Computed values

Formula & Space group & Method & Calculated band gap [eV] \\
\hline
CaBr$_{2}$ (calcium bromide) & Fm$\bar{3}$m, No. 225 & r²SCAN & 4.3 \\